DFT results

Calculations on Mg2ScNbO6 in No. 123 with MACE-MPA-0 (machine-learned potential) yield a lowest optical phonon at the zone centre (negative if imaginary) of -264.4 cm⁻¹.

With PET-MAD-S 1.6 (machine-learned potential), we obtain for a two-dimensional crystal of TaAsCl a lowest optical phonon at the zone centre (negative if imaginary) of 135.6 cm⁻¹.

Calculations on Sc2AlN3 in P-3m1 (+3% uniaxial strain along [1-100], other dimensions held) with MACE-MPA-0 (machine-learned potential) yield a lowest optical phonon at the zone centre (negative if imaginary) of 153.4 cm⁻¹.

With PET-OMat-S (machine-learned potential), we obtain for ordered Ba0.75Ca0.25MnO3 in No. 164 (remark: not the ground state) a lowest optical phonon at the zone centre (negative if imaginary) of -202.8 cm⁻¹.